DFT results

* Ba5Sr4 (I4/mmm): PBEsol formation enthalpy 0.00 eV/atom